Task: estimate the r²SCAN+rVV10 result for In₃SbS₂ (space group Pmn2₁, No. 31).
Answer: average phonon frequency of the In atoms 89 1/cm, average phonon frequency of the Sb atoms 109 1/cm and average phonon frequency of the S atoms 162 1/cm

Task: estimate the r2SCAN meta-GGA result for PbTiO3 (space group P2/c).
Answer: average phonon frequency of the Pb atoms 84 1/cm, average phonon frequency of the Ti atoms 378 1/cm and average phonon frequency of the O atoms 375 1/cm